{"compound": "BaNi2P4", "space_group": "Immm", "system": "r2SCAN structure, axes a < b < c", "method": "LAK", "ballistic conductance per area (across the (001) plane) [×10¹⁵ S/m²]": 0.238, "ballistic conductance per area (across the (100) plane) [×10¹⁵ S/m²]": 0.266, "ballistic conductance per area (across the (010) plane) [×10¹⁵ S/m²]": 0.363, "ballistic conductance per area (across the (110) plane) [×10¹⁵ S/m²]": 0.317, "ballistic conductance per area (across the (101) plane) [×10¹⁵ S/m²]": 0.283, "ballistic conductance per area (across the (011) plane) [×10¹⁵ S/m²]": 0.348}
{"compound": "MgNiGe", "space_group": "Pnma", "method": "TASK", "remark": "not checked against measurements", "ballistic conductance per area (across the (001) plane) [×10¹⁵ S/m²]": 0.496, "ballistic conductance per area (across the (100) plane) [×10¹⁵ S/m²]": 0.381, "ballistic conductance per area (across the (010) plane) [×10¹⁵ S/m²]": 0.668, "ballistic conductance per area (across the (110) plane) [×10¹⁵ S/m²]": 0.601, "ballistic conductance per area (across the (101) plane) [×10¹⁵ S/m²]": 0.456, "ballistic conductance per area (across the (011) plane) [×10¹⁵ S/m²]": 0.648}
{"compound": "IrSnZr", "space_group": "P-62c, No. 190", "system": "cell and coordinates from the r²SCAN meta-GGA", "method": "r2SCAN with spin–orbit coupling", "ballistic conductance per area (across the (0001) plane) [×10¹⁵ S/m²]": 0.244, "ballistic conductance per area (across the (10-10) plane) [×10¹⁵ S/m²]": 0.110, "ballistic conductance per area (across the (11-20) plane) [×10¹⁵ S/m²]": 0.112, "ballistic conductance per area (across the (10-11) plane) [×10¹⁵ S/m²]": 0.177}
{"compound": "IrSiZr", "space_group": "Pnma, No. 62", "system": "relaxed using the r2SCAN functional, b the shortest axis and c the longest", "method": "DFT (PBEsol)", "ballistic conductance per area (across the (111) plane) [×10¹⁵ S/m²]": 0.414}
{"compound": "Rb2LaNb2O7", "space_group": "Cmcm", "system": "r2SCAN structure, axes c < b < a", "method": "DFT (r2SCAN)", "ballistic conductance per area (across the (001) plane) [×10¹⁵ S/m²]": 0.199, "ballistic conductance per area (across the (100) plane) [×10¹⁵ S/m²]": 0.00192, "ballistic conductance per area (across the (010) plane) [×10¹⁵ S/m²]": 0.193, "ballistic conductance per area (across the (110) plane) [×10¹⁵ S/m²]": 0.187, "ballistic conductance per area (across the (101) plane) [×10¹⁵ S/m²]": 0.193, "ballistic conductance per area (across the (011) plane) [×10¹⁵ S/m²]": 0.191}
{"compound": "D022 tantalum trialuminide", "space_group": "I4/mmm, No. 139", "system": "cell and coordinates from the r²SCAN meta-GGA", "method": "DFT (PBEsol)", "ballistic conductance per area (across the (001) plane) [×10¹⁵ S/m²]": 0.147, "ballistic conductance per area (across the (100) plane) [×10¹⁵ S/m²]": 0.127, "ballistic conductance per area (across the (110) plane) [×10¹⁵ S/m²]": 0.123, "ballistic conductance per area (across the (101) plane) [×10¹⁵ S/m²]": 0.136, "ballistic conductance per area (across the (111) plane) [×10¹⁵ S/m²]": 0.130}
{"compound": "PRuSc", "space_group": "P-62m, No. 189", "system": "cell and coordinates from the r²SCAN meta-GGA", "method": "hybrid DFT (HSE06)", "ballistic conductance per area (across the (0001) plane) [×10¹⁵ S/m²]": 0.768, "ballistic conductance per area (across the (10-10) plane) [×10¹⁵ S/m²]": 0.112, "ballistic conductance per area (across the (11-20) plane) [×10¹⁵ S/m²]": 0.111, "ballistic conductance per area (across the (10-11) plane) [×10¹⁵ S/m²]": 0.650}
{"compound": "alpha′-Ag3In", "space_group": "Pm-3m", "system": "r2SCAN structure", "method": "DFT (r2SCAN)", "ballistic conductance per area (across the (001) plane) [×10¹⁵ S/m²]": 0.793, "ballistic conductance per area (across the (110) plane) [×10¹⁵ S/m²]": 0.844, "ballistic conductance per area (across the (111) plane) [×10¹⁵ S/m²]": 0.830}
{"compound": "Ni3N", "space_group": "P6322", "system": "r2SCAN structure", "method": "LAK", "ballistic conductance per area (across the (0001) plane) [×10¹⁵ S/m²]": 0.665, "ballistic conductance per area (across the (10-10) plane) [×10¹⁵ S/m²]": 0.409, "ballistic conductance per area (across the (11-20) plane) [×10¹⁵ S/m²]": 0.411, "ballistic conductance per area (across the (10-11) plane) [×10¹⁵ S/m²]": 0.546}
{"compound": "LaRu4Sb12", "space_group": "Im-3, No. 204", "system": "cell and coordinates from the r²SCAN meta-GGA", "method": "DFT (r2SCAN)", "ballistic conductance per area (across the (001) plane) [×10¹⁵ S/m²]": 0.196, "ballistic conductance per area (across the (110) plane) [×10¹⁵ S/m²]": 0.198, "ballistic conductance per area (across the (111) plane) [×10¹⁵ S/m²]": 0.202}
{"compound": "Mg3Ru2", "space_group": "P4_132, No. 213", "system": "cell and coordinates from the r²SCAN meta-GGA", "method": "DFT (r2SCAN)", "ballistic conductance per area (across the (001) plane) [×10¹⁵ S/m²]": 0.221, "ballistic conductance per area (across the (110) plane) [×10¹⁵ S/m²]": 0.231, "ballistic conductance per area (across the (111) plane) [×10¹⁵ S/m²]": 0.245}
{"compound": "Ge2Pd2Sr", "space_group": "I4/mmm, No. 139", "system": "cell and coordinates from the r²SCAN meta-GGA", "method": "hybrid DFT (HSE06)", "ballistic conductance per area (across the (001) plane) [×10¹⁵ S/m²]": 0.633, "ballistic conductance per area (across the (100) plane) [×10¹⁵ S/m²]": 0.679, "ballistic conductance per area (across the (110) plane) [×10¹⁵ S/m²]": 0.648, "ballistic conductance per area (across the (101) plane) [×10¹⁵ S/m²]": 0.684, "ballistic conductance per area (across the (111) plane) [×10¹⁵ S/m²]": 0.662}
{"compound": "NbSn2", "space_group": "Fddd, No. 70", "system": "r2SCAN-relaxed structure, a < b < c", "method": "DFT (r2SCAN)", "ballistic conductance per area (across the (001) plane) [×10¹⁵ S/m²]": 0.303, "ballistic conductance per area (across the (100) plane) [×10¹⁵ S/m²]": 0.347, "ballistic conductance per area (across the (010) plane) [×10¹⁵ S/m²]": 0.401, "ballistic conductance per area (across the (110) plane) [×10¹⁵ S/m²]": 0.371, "ballistic conductance per area (across the (101) plane) [×10¹⁵ S/m²]": 0.344, "ballistic conductance per area (across the (011) plane) [×10¹⁵ S/m²]": 0.396}
{"compound": "PtPb", "space_group": "P63/mmc", "method": "LAK", "remark": "not checked against measurements", "ballistic conductance per area (across the (0001) plane) [×10¹⁵ S/m²]": 0.598, "ballistic conductance per area (across the (10-10) plane) [×10¹⁵ S/m²]": 0.807, "ballistic conductance per area (across the (11-20) plane) [×10¹⁵ S/m²]": 0.803, "ballistic conductance per area (across the (10-11) plane) [×10¹⁵ S/m²]": 0.734, "ballistic conductance per area (mean over all planes) [×10¹⁵ S/m²]": 0.730}
{"compound": "γ-titanium monohydride", "space_group": "P4_2/mmc, No. 131", "system": "cell and coordinates from the r²SCAN meta-GGA", "method": "LAK", "remark": "the lattice has imaginary phonons at 295 K in one or more functionals", "ballistic conductance per area (across the (001) plane) [×10¹⁵ S/m²]": 0.693, "ballistic conductance per area (across the (100) plane) [×10¹⁵ S/m²]": 0.335, "ballistic conductance per area (across the (110) plane) [×10¹⁵ S/m²]": 0.340, "ballistic conductance per area (across the (101) plane) [×10¹⁵ S/m²]": 0.493, "ballistic conductance per area (across the (111) plane) [×10¹⁵ S/m²]": 0.441}
{"compound": "GeHfTe", "space_group": "P4/nmm, No. 129", "system": "cell and coordinates from the r²SCAN meta-GGA", "method": "r2SCAN with spin–orbit coupling", "ballistic conductance per area (across the (001) plane) [×10¹⁵ S/m²]": 0.0598, "ballistic conductance per area (across the (100) plane) [×10¹⁵ S/m²]": 0.304, "ballistic conductance per area (across the (110) plane) [×10¹⁵ S/m²]": 0.288, "ballistic conductance per area (across the (101) plane) [×10¹⁵ S/m²]": 0.287, "ballistic conductance per area (across the (111) plane) [×10¹⁵ S/m²]": 0.279}